Zr3NbAl2C2 (P3m1) by r2SCAN → lattice parameter a 3.258 Å, length of lattice vector c 14.43 Å, D_calc 5.566 g/cm^3, nearest-neighbor distance averaged over all atoms 2.439 Å, shortest interatomic distance 2.221 Å
tetragonal PPd₈Zn₂ (P4/mmm), neutral vacant Zn site, 44-atom simulation cell, with respect to the elemental phases by HSE06 (remark: doubtful: it includes the strain energy of another functional's geometry) → ΔEf 2.99 eV
monoclinic SeTa₂Te₂ (C2/m), two-dimensional (2D) nanosheet, layer number N = 1 by SOGGA → electron work function 4.74 eV
FeCo2Pt (P4/mmm), neutral Fe vacancy, 32-atom cell, from the pure elements by r2SCAN → ΔEf 1.99 eV
Hg2SSe (I-42d) by r2SCAN+D4 → calculated energy separation between the highest filled and lowest empty states 0.018 eV
tetragonal As₅Ga₄In (I4̄m2) by SCAN+rVV10 → calculated widest DOS gap near the Fermi level EF 0.367 eV, calculated energy separation between the highest filled and lowest empty states 0.367 eV; vs experiment: Ga0.8In0.2As (alloy, F-43m): band gap = 1.13 eV (film, 300 K, direct, epitaxial single crystal on (100) GaAs, n = 1e17 to 1e18 cm-3, electroreflectance)
Bi₂Mg₃, (0001) thin film, thickness ≈ 14 Å by PBEsol → calculated lowest direct bandgap 0.418 eV
trigonal Al₂B₃N₆Sc (P31m) by HSE06 (remark: doubtful: it includes the strain energy of another functional's geometry) → ΔE_mix vs. P3m1 AlBN₂ and P3m1 ScBN₂ 8.498 meV atom⁻¹
tetragonal Ba₃LaMg₄ (P4/mmm), (110)-oriented surface, 8.8 Å slab by PBEsol → surface formation energy 0.56 J/m²
orthorhombic GeHf₂NbSi₂Zr₃ (Amm2) by MN15-L → density of states within about 0.4 eV of the Fermi energy 0.451 states/eV per atom
ScSb5Se6Te3 (Cm) by PET-OMAD-S+D3(BJ) (machine-learned potential) → formation enthalpy -0.44 eV atom⁻¹
orthorhombic B₄La₃ (Immm) by PBEsol → density of states within about 0.2 eV of the Fermi energy 0.683 states/eV per atom, Voigt–Reuss–Hill shear modulus 24.15 GPa, isotropic Young's modulus in the Voigt–Reuss–Hill (VRH) scheme 63.75 GPa, Poisson's ratio (Voigt–Reuss–Hill average) 0.320, polycrystalline longitudinal elastic wave velocity vl 3.962 km/s, transverse wave speed cT in a polycrystalline solid 2.038 km/s
Pb3SnS4 (C2/m), (010) surface, 4.1 Å film by HSE06 → calculated lowest direct bandgap 2.345 eV
cubic MoZn₃ (Pm3̄m), neutral C at an interstitial site, 32-atom host supercell, Zn-rich regime by PBEsol → ΔEf 1.61 eV
tetragonal CGe (P4₂/mnm) by PET-OMat-S (machine-learned potential) → Voigt–Reuss–Hill shear modulus 121.2 GPa, isotropic Young's modulus in the Voigt–Reuss–Hill (VRH) scheme 287.6 GPa, elastic tensor component C11 292.6 GPa, elastic tensor component C12 83.56 GPa, elastic tensor component C13 59.06 GPa, elastic tensor component C33 392.4 GPa
orthorhombic AuCa₂Ga (Amm2) by PBEsol → incompressibility 44 GPa
orthorhombic CoFeSi (Pnma), (010)-oriented surface, 7.4 Å slab by vdW-DF2 → electron work function 5.12 eV
InAlS2 (Ima2), (010) surface, 18.0 Å film by HSE06 → CBM depth below vacuum 3.37 eV
Ta4C2SbAs (P-6m2), (11-20) surface, 6.6 Å film by r2SCAN+SOC → electron work function 4.30 eV
monoclinic SSe₂Te₃Zn₆ (Cm) by r2SCAN+D3(BJ)-ATM → calculated widest DOS gap near the Fermi level EF 0.937 eV, calculated energy separation between the highest filled and lowest empty states 0.937 eV
TaW3Se6Te2 (P-6m2), neutral W vacancy (next to 6 Se), 36-atom cell, from the pure elements by LDA (remark: doubtful: it includes the strain energy of another functional's geometry) → ΔEf 4.63 eV
monoclinic CoMnO₄ (C2/m), two-dimensional (2D) nanosheet, 2-layer slab by r2SCAN+D3(BJ) → nearest-neighbor distance averaged over all atoms 1.873 Å, vertical height h between the lowest and highest atoms 6.387 Å, mean interlayer spacing ⟨d⟩ 4.491 Å
orthorhombic Ag₂SSiTe₂ (Cmc2₁) by PBEsol → hole eff. mass (directional harmonic avg.) 0.532 m_0
tetragonal CdCu₂S₄Si (I4̄2m) by HISS → average electron effective mass 0.24 m_0
trigonal MgPbSe₃Sn (P3m1), (112̄0)-oriented surface, 10.3 Å slab by mTASK → calculated electronic band gap 1.59 eV
monoclinic BiLaRb₂S₄ (P2/m), neutral Bi-on-La antisite, periodic cell with 32 atoms by HSE06 → average outward breathing displacement of the defect's nearest neighbours -0.041 Å, displacement d_max of the most displaced host atom 0.046 Å
Ca2Ta2O7 (Fd-3m), Si substituting for O (next to 4 Ca), 1 in 28 by PBEsol → energy of substitution 10.08 eV
tetragonal AgInY₄ (P4/mmm), (110)-oriented surface, 7.5 Å slab by HISS (remark: doubtful: it includes the strain energy of another functional's geometry) → surface formation energy 0.92 J/m²
Nb₂PdTe₆, Ir atom occupying a Nb lattice site in a sheet, 1 out of 6 by r2SCAN → energy of substitution 1.86 eV
trigonal AgBi₂Pt (P3̄m1), (101̄0)-oriented surface, 7.7 Å slab by mBEEF → density of states within about 0.2 eV of the Fermi energy 0.417 states/eV per atom
monoclinic MoSi₂TiV₂ (Pm) by PBEsol → incompressibility 188 GPa
IrRh2Pt (P4/mmm) by r2SCAN+SOC → formation enthalpy -0.05 eV atom⁻¹